Simulation summary

compound  space group  theory  calculated minimum direct band gap [eV]
Bi₂Ge₂O₇  #12  r²SCAN+D3(BJ)-ATM  2.456